DFT results

compound	symmetry	system	method	remark	result
Ga2GeTe	I-42d	Te on Ge's site	r2SCAN+rVV10 with HSE06 band edges	further charges may be stable	charge-state transition level (1+/2+) referenced to the VBM 1.12 eV; charge-state transition level (1+/2+) under the CBM 0.01 eV; charge-state transition level (0/1+) referenced to the VBM 1.13 eV; donor ionization energy (0/1+) 0.00 eV
ZnBr2	I4_1/acd	substitutional oxygen on the bromine site, Wyckoff position 16d at (0, 0.25, 0.0)	r2SCAN+rVV10 with HSE06 band edges	further charges may be stable	acceptor ionization energy (1-/0) 1.90 eV; charge-state transition level (1-/0) under the CBM 2.62 eV